Simulation summary

compound	space group	system	functional	remark	result
α-cristobalite SiO₂(101) surface with 4.9 single silanol groups per nm²	-	C atom (in a molecule with no bond to the surface; bonded to 3 H and N; one of 4 alike) of intact adsorbed Hf(NEtMe)4, adsorption density 0.61 nm⁻²	HSE06 ΔSCF on r2SCAN+rVV10 geometries	its lab check passed, but had no case like this; at best metastable, as a reacted form is lower	C 1s BE (vs. E_vac of the adsorbate-free surface, one-point calibration to experiment) 290.84 eV
polar orthorhombic (Pca21) ZrO2 with Si on 6.25% of the cation sites	-	(001) film at -3% biaxial strain, one quasi-random Zr30Si2O64 cell, uniform polarization reversal with oxygen crossing the cation planes, through Pbcm	r2SCAN meta-GGA	the same calculation in r2SCAN+rVV10 missed its lab check; real films switch at far lower fields	intrinsic E_c from the steepest slope of the path (forward) 24.1 MV/cm; E_c,int from the path's maximum slope, backward direction 24.0 MV/cm
YF₃(010) facet	-	ligand transfer F* + Al(CH3)3 → CH3* + AlF(CH3)2, which hands CH3 to a top Y atom (originally bonded to 8 F), 1.66 nm² surface cell	ωB97M-V//r2SCAN+rVV10	r2SCAN+rVV10 missed its lab check on barriers; a higher saddle may lie on the way; a lower path may exist; the saddle may be that of another motion	intrinsic barrier from the adsorbed state 1.18 eV; relative energy of the transition state, with the separated reactants as zero -0.02 eV; reverse barrier from the adsorbed products 1.05 eV; overall energy barrier, desorption included (largest energy rise from any state to any later state) 2.00 eV
amorphous InGaZnO4 (cooled at 3 K/ps)	-	O atom (neighbours Ga at 1.80 Å (which has 3 O), Ga at 1.87 Å (4 O), In at 2.37 Å (5 O); 2.24 Å from the defect) at an O vacancy (charge +1; the missing O was bonded to 2 In, 1 Ga and 1 Zn; nearest metals Ga at 1.6 Å, Zn at 2.0 Å, In at 2.1 Å, In at 2.5 Å and Zn at 3.3 Å)	r2SCAN meta-GGA	a learned potential made the glass; this form is never the stable one in HSE06	s-channel spin population in the atom's projector augmented-wave sphere 0.004 electrons; p-orbital spin population in the atom's PAW sphere 0.060 electrons
homogeneous gas reaction in which TaCl₅ and SiH₂Cl₂ swap ligands to yield TaHCl₄ and SiHCl₃	-	-	CCSD(T)//ωB97X-D3(BJ)	not checked against measurements; its basis overbinds saddles with such heavy atoms, so the barrier is probably too low	ΔH‡(298 K) relative to separated reactants on the singlet surface 67.0 kJ/mol
rutile TiO₂ supercell (8 formula units) with 4 Ga and 4 Ta substituting for Ti atoms	-	most stable ordering identified (P4̄21m), optimized at zero stress	r2SCAN+rVV10	not checked against measurements	ECoN(Ta) 5.9; max. Ta displacement from ideal site 0.10 angstrom; max. O displacement from ideal site 0.04 angstrom
aqueous-phase deprotonation reaction [Ce(HSO₄)(H₂O)₇]²⁺ → [Ce(SO₄)(H₂O)₇]⁺ + H⁺	-	ligand, in any protonation state: sulfate	r2SCAN-D4/SMD//B3LYP-D4 with no outer waters and a literature proton hydration energy	the same calculation in ωB97M-V/SMD missed its lab check; the method's mean absolute error on like measurements is 4.0 log units; Ce's f orbital was held fixed, which can move it by several kJ/mol	pK_a at 25 °C -3.0
acac* → CH₃C(O)CHC(CH₂)O* + H* on Al/Sc-terminated Al₃Sc(111)	-	acac: acetylacetonate	optB88-vdW//rev-vdW-DF2	not checked against measurements	energy of reaction with all species adsorbed separately -0.10 eV
Nb₃Te	Pm3̄n, cubic	relaxed using the r2SCAN functional	HSE06 hybrid DFT	-	ρ₀λ figure of merit in the constant-mean-free-path approximation 13.2 ×10⁻¹⁶ Ω m²
cyclo[CCH(O)CHCH₂CHCH](ads) + O(ads) → cyclo[CCH(O)CHCHCHCH](ads) + OH(ads) on Ir(211)	-	-	harmonic transition-state theory on rev-vdW-DF2	this method missed its lab check on barriers	log10 of the forward rate constant in site⁻¹ s⁻¹ at 200 °C and unit coverages 0.4; log10 of the forward rate constant in site⁻¹ s⁻¹ at 300 °C and unit coverages 2.6; log10 of the forward rate constant in site⁻¹ s⁻¹ at 400 °C and unit coverages 4.2; log₁₀(k_−1/s⁻¹), reverse step, per site with θ = 1 for each reacting adsorbate, T = 300 °C 0.9
gaseous InHF⁻	-	singlet, anion of: fluorohydridoindium	ωB97X-D3(BJ)	-	vibrational wavenumber in the harmonic approximation (mode 1 out of 3, lowest first) 409 1/cm; vibrational wavenumber in the harmonic approximation (mode 2 out of 3, lowest first) 512 1/cm; vibrational wavenumber in the harmonic approximation (mode 3 out of 3, lowest first) 1219 1/cm
amorphous InGaZnO_x (In/Ga/Zn molar ratio 1/2/1)	-	O atom (neighbours Ga at 1.88 Å (which has 4 O), Ga at 1.94 Å (4 O), In at 2.16 Å (5 O), Zn at 2.29 Å (4 O); 2.33 Å from the defect) at an O vacancy (charge +2; the missing O was bonded to 2 Ga and 1 Zn; nearest metals Zn at 2.2 Å, Ga at 2.3 Å, Ga at 2.3 Å, Ga at 3.0 Å and Ga at 3.2 Å)	r2SCAN with half a core hole	such values missed their lab check; a learned potential made the glass	ΔE_onset (O K-edge XAS, relative to the same atom without the defect) -0.07 eV; O K-edge XANES centroid shift (same atom, with defect minus without) -0.47 eV
amorphous InGaZnO_x (In/Ga/Zn molar ratio 2/1/1)	-	Zn atom (neighbours O at 1.92, 1.93, 2.01 and 2.02 Å; nearest metal Zn at 2.83 Å; 2.23 Å from the defect) at interstitial H (charge +1; as a hydroxyl; nearest metals Zn at 2.2 Å, Ga at 2.4 Å, Zn at 2.4 Å, In at 2.6 Å and In at 2.8 Å)	LAK ΔSCF on r2SCAN geometries	not checked against measurements; a learned potential made the glass; without the cell's charged background, about 0.2 eV higher per unit of positive charge	Zn 2p core-level binding energy shift relative to the Zn average in the defect-free film 0.21 eV
NiSi₂	Fm3̄m, cubic	point defect W_Ni	r2SCAN meta-GGA	not checked against measurements	relaxation volume 8.9 Å³; dE_f/dε for biaxial strain in the (001) plane, tension positive -55 meV/%; formation energy change per unit tensile strain under [100] uniaxial stress -16 meV/%
amorphous InGaZnO_x (In/Ga/Zn molar ratio 4/2/3)	-	In atom (bonded to 6 O; 3.81 Å from the defect) at an O vacancy holding one H (charge +1; as H on metal; the missing O was bonded to 2 In and 2 Ga; nearest metals Ga at 1.8 Å, Ga at 2.1 Å, In at 2.5 Å, In at 2.5 Å and Zn at 3.2 Å)	HSE06 on r2SCAN geometries	such values missed their lab check, which had only other elements; a learned potential made the glass	QCC C_Q for In-115 184 MHz
(1̄11)-oriented monoclinic HfO₂ after surface hydroxylation (2.3 × 10¹⁴ terminal and 2.3 × 10¹⁴ bridging OH groups/cm²)	-	surface Hf atom (bonded to 6 O, and to O of the adsorbate; 1.6 Å below the adsorbate-free surface's top heavy atom) beside intact adsorbed O3, adsorption density 0.76 nm⁻²	PBEsol ΔSCF on r2SCAN+rVV10 geometries	its lab check passed, but had no case like this; its calibration, in a metal, may not carry over; less sure for a transition metal in a compound	Hf 4f7/2 BE (vs. E_vac of the adsorbate-free surface, one-point calibration to experiment) 21.33 eV
aqueous cleavage of the Si-C bond of Si(OH)3-CH2NH2 (a cluster model of a low-k film, as made or after a plasma) by HF2⁻	-	associative attack at 1 molar etchant, with 3 more water molecules included explicitly	PBE0-D3(BJ)/SMD//B3LYP-D4	this method missed its lab check; B3LYP-D4 and ωB97M-V disagree, so the saddle may be misplaced	Gibbs free energy barrier at 25 °C (largest rise from the reactants or any preceding minimum) 114.3 kJ/mol; log10(k_Eyring/s⁻¹) per bond at 25 °C with 1 mol/L etchant -7.2
H-covered Si(001)-2×1	-	reaction SnCl2(g) + H* → SnHCl2* (insertion in a surface bond) at a surface Ge atom next to Ge, 2.36 nm² cell	r2SCAN+rVV10	-	μ_z(TS) − μ_z(initial surface) per cell with z pointing out of the surface -0.51 e Å; Hirshfeld charge Q_Hirsh (reacting Ge, TS) 0.07 e; Hirshfeld charge Q_Hirsh (reacting H, TS) -0.11 e; Hirshfeld charge Q_Hirsh (reacting Sn, TS) 0.29 e; change in the cell's outward dipole (with the products adsorbed, from the surface before the step) -0.53 e Å
antipolar Pbca phase of ZrO₂ with 6.25% cation-site Y and 3.12% anion-site F substitution	-	unstressed, disorder represented by a single Zr₃₀Y₂O₆₂F₂ quasirandom cell	r2SCAN+rVV10	-	average volume per cation 34.02 Å³
gas-phase dissociative electron attachment e⁻ + ZnEt(NH2) → Zn(NH2)⁻ + C2H5	-	-	B2GP-PLYP-D3(BJ)//ωB97X-D3(BJ)	not checked against measurements	0 K thermochemical limit for the reaction 1.76 eV
one Fe atom on free-standing monolayer 1H-TaS2 with O in place of one S of the upper face	-	where it lands from above	rev-vdW-DF2	the spin state depends on the k-mesh	site-projected moment of Fe (Hirshfeld scheme) 2.94 Bohr magnetons; total magnetisation 4.67 Bohr magnetons
Si	-	vanadium interstitial, charge +1, spin 2, about D2d symmetry, nucleus: Si with 4 Si at 2.35 to 2.36 Å, 6.1 Å from the atom with the most spin, mean of 8 alike	PBEsol on HSE06 geometries	the ground state is unsure; not a gapped ground state in this method	Voronoi atomic spin population ρ 0.009 electrons
Ga-doped rocksalt Al₀.₈₃Sc₀.₁₇N with 33.3% of the cation sites substituted	-	unstressed, disorder represented by a single Al₂₄Ga₁₆Sc₈N₄₈ quasirandom cell	r2SCAN+rVV10	this method missed its lab check	relative energy with respect to the wurtzite phase 386.7 meV per formula unit
amorphous In-Ga-Zn oxide (In:Ga:Zn = 10:1:1)	-	O atom (bonded to 4 In; 2.70 Å from the defect) at interstitial H (charge -1; as a hydroxyl; nearest metals In at 2.4 Å, In at 2.5 Å, In at 2.5 Å, In at 2.6 Å and In at 3.1 Å)	LAK on r2SCAN geometries	such values missed their lab check; a learned potential made the glass; it may ionize in a larger cell; metals trap two of the electrons, and in HSE06 such forms are almost never as stable as charge +1; includes a lasting rearrangement of the glass	C_Q(¹⁷O) 1.86 MHz
AuAl₂	Fm3̄m, cubic	fluorite, sheared on the (001) plane in the [100] direction, all other stresses relaxed to zero	RPBE	the same calculation in r2SCAN missed its lab check; the structure may change to another form before the highest stress	theoretical shear strength at the first true-stress peak 4.09 GPa
w-Al₀.₈₃Sc₀.₁₇N:Gd with Gd at 16.7% of cation sites	-	unstressed single-domain crystal, disorder represented by a single Al₃₂Sc₈Gd₈N₄₈ quasirandom cell	HSE06 hybrid DFT	not checked against measurements	piezoelectric tensor component e33 2.08 C/m2; piezoelectric tensor component e31 -0.67 C/m2; piezoelectric tensor component e15 -0.34 C/m2; e31,f -1.79 C/m2
amorphous InGaZnO_x (In/Ga/Zn molar ratio 4/1/1)	-	In atom (bonded to 5 O at 2.04 to 2.22 Å), quenched structure 3, no defects	r2SCAN with semicore states	such values missed their lab check, which had only other elements; a learned potential made the glass	QCC C_Q for In-115 -339 MHz
hydrogen-terminated Ge(001)-2×1 surface, in-plane strain −3.0% (positive = tensile)	-	reaction H* + H* → H2(g) (recombinative desorption) with one atom from each of two neighbouring top atoms that aren't dimerised (GeH-H and GeH-H), 2.41 nm² surface cell	transition-state theory on r2SCAN+rVV10	this method missed its lab check on barriers; a lower path may exist	log10 of the rate coefficient for crossing the barrier, in s⁻¹, at 300 °C -2.9; log10 of the rate coefficient for crossing the barrier, in s⁻¹, at 400 °C -0.1; log10 of the rate coefficient for crossing the barrier, in s⁻¹, at 500 °C 1.9
HF₂⁻-mediated Ge–O cleavage of GeF₃-OSiH₃, a cluster model of oxidized SiGe, in aqueous solution	-	associative attack at 1 molar etchant, with 3 more water molecules included explicitly	ωB97M-V/C-PCM//B3LYP-D4	this method missed its lab check; the change with temperature is unreliable	log10(k_Eyring/s⁻¹) per bond at 80 °C with 1 mol/L etchant 5.5
the gas-phase ion-pair formation e⁻ + SbH2(OEt) → SbH2⁻ + OEt⁺ (rearranged) + e⁻	-	-	PBE0-D3(BJ)//ωB97X-D3(BJ)	not checked against measurements	0 K thermochemical limit for the reaction 7.65 eV
cyclo[C(CH(CH3)2)CHCH2C(CH3)CHCH] adsorbed on Ru(10-11)	-	-	rev-vdW-DF2	this method missed its lab check	ΔE_form (ref. CH₄(g) and H₂(g)) 5.74 eV
AlClF on the mixed aluminum/nickel-terminated NiAl (110) surface	-	-	rev-vdW-DF2	this method missed its lab check	E_f (vs. Al(s), HCl(g), HF(g), H₂(g)) -3.72 eV